HISS gives O-deficient site (V_O) with added H close to the a-ZrO2/a-Al2O3 interface (z = 0.6 Å into amorphous ZrO2, with z = 0 at interface 1) (remark: one site in one model; the passivant doesn't stay bonded at the defect; a nearby site is lower; a lower state of another sort isn't counted; includes a wider rearrangement of the stack; its depth differs with its charge; the same calculation in HSE06 missed its lab check) an E_t − E_v (+3/+1), a-ZrO2 of 3.56 eV.